DFT results

formula, space group, case, method, remark, result, measured
CdHg2Te3, "Cc, monoclinic", "(010) face, 6.9 Å film", HISS, -, ionization potential (IP) 5.6 eV, -
kesterite Cu2ZnSnSe4, "I-4, tetragonal", "boron dopant on a tin site, 1 in 4", PET-OMAD-S (machine-learned potential), -, substitutional energy 1.1 eV, -
Nb4NiPt3Si8, "I-42m, tetragonal", -, PET-OMat-S (machine-learned potential), -, formation energy from the elements -0.5 eV/atom, -
In3B3P5As, "P3m1, trigonal", "aluminum dopant on an indium site (site 2 of 3), 1 in 9", DFT-PBEsol, -, substitutional energy -1.4 eV, -
rutile TiO2, P42/mnm, "(110) surface, 13.0 Å film", DFT-r2SCAN, -, electron affinity (EA) 5.3 eV, "TiO2 (rutile, P42/mnm): electron affinity 3.9 eV (approximate)"
MgZnPt3Si, R3m, -, vdW-DF3-opt2, doubtful: it includes the strain energy of another functional's geometry, mixing energy relative to Mg2Pt3Si and Zn2Pt3Si in the R-3m structure -16.40 meV/atom, -
Ir2InO6, P-31m, "neutral He interstitial, 27-atom cell", DFT-r2SCAN, -, D(E) averaged from about 0.4 eV below to about 0.4 eV above E_F 0.459 states/eV per atom; spin polarization near the Fermi level -40.54 %; total magnetic moment per cell 8.999 μ_B; maximum atom-resolved spin moment 0.734 μ_B, -
ZrS2I2, "C2/m, monoclinic", "free-standing 2D crystal, 2 layers", HISS+SOC, -, electron affinity (EA) 4.3 eV, -
K3ZnF6, "I4/m, tetragonal", -, HSEsol, -, D(E) averaged from about 0.4 eV below to about 0.4 eV above E_F 0.378 states/eV per atom, -
AgSn4, P4/nbm, "(101) surface, 8.8 Å film", DFT (LDA), doubtful: it includes the strain energy of another functional's geometry, E_surf 0.6 J/m^2, -
InAl3P2Sb2, "P3m1, trigonal", "neutral vacant aluminum site (next to 4 Sb), 32-atom cell, from the pure elements", DFT-HSE06, doubtful: it includes the strain energy of another functional's geometry, energy of formation 2.9 eV, -
Sn3Si2, Imm2, -, PET-OMAD-S (machine-learned potential), -, incompressibility 53 GPa, -
Ni4CuSn, "C2/m, monoclinic", -, DFT-PBEsol, -, calculated electronic band gap 0.0 eV, -
BaAl3GaO7, "P6_3, hexagonal", -, DFT-PBEsol, -, average high-frequency dielectric constant 3.393; mean long-wavelength refractive index 1.842; double refraction (n_e − n_o) 0.025, -
Ir2Rh, "I4/mmm, tetragonal", "(001) face, 11.4 Å film", DFT-r2SCAN, -, nearest-neighbor distance averaged over all atoms 2.663 Å; z_max − z_min of the slab's atomic positions 9.435 Å; smallest interatomic separation 2.645 Å, -
Cs3Rb2CuSb2, R-3m, "(11-20) surface, 12.5 Å film", DFT (LDA), doubtful: it includes the strain energy of another functional's geometry, E_surf 0.3 J/m^2, -